Calculated properties

Within HSE06 with spin-orbit coupling, Sr$_{5}$BiS$_{2}$F$_{9}$ in P4mm, no. 99 is found to have an energy gap E$_{g}$ from the HSE06 hybrid functional with spin–orbit interaction of 0.70 eV, a HSE06 spin-splitting energy ΔE at the VBM of 206 meV, a VBM k-linear spin-splitting strength (HSE06+SOC) of 3.13 eV Å, a HSE06 Rashba fraction of the VBM spin texture of 99 %, a fraction of the valence-band-edge spin texture along a single axis (HSE06) of 61 % and an overall weight of one spin axis in the VB-edge spin texture with the HSE06 hybrid functional of 50 %. Within HSE06 with spin-orbit coupling, NaPbAt$_{3}$ in Imm2, no. 44 is found to have an energy gap E$_{g}$ from the HSE06 hybrid functional with spin–orbit interaction of 1.41 eV, a HSE06 spin-splitting energy ΔE at the VBM of 91 meV, a CB-edge spin splitting Δ$_{c}$ from HSE06 of 8 meV, a HSE06 linear spin-splitting constant α$_{CBM}$ of 0.70 eV Å, a HSE06 Rashba fraction of the CBM spin texture of 52 % and a fraction of the CBM spin texture along a single axis (HSE06) of 98 %.